Computed values

Co(SO4)2 (space group C2/m) by r²SCAN+U+rVV10 and HSE06 → static dielectric constant 7.8
FeNiSe4 (space group P21/c, monoclinic) by r²SCAN and PBEsol+U → static dielectric constant 17.8
Ca2LiN3Si (space group P21/c, monoclinic) by r²SCAN → static dielectric constant 15.2
O8TiV3 (space group Cc, monoclinic) by r²SCAN+U and HSE06 → static dielectric constant 18.7
S4Se4SiV4 (space group F-43m, cubic) by r²SCAN+U and PBEsol+U → static dielectric constant 13.0
Ca2SSe (space group R-3m, rhombohedral) by r²SCAN → static dielectric constant 11.0
monoclinic ZrO2 (space group P21/c) by r²SCAN → static dielectric constant 20.1 [measured: static permittivity 25 (monoclinic)]
FeI3Tl (space group Pnma, orthorhombic) by r²SCAN+U+rVV10 and PBEsol+U → static dielectric constant 15.9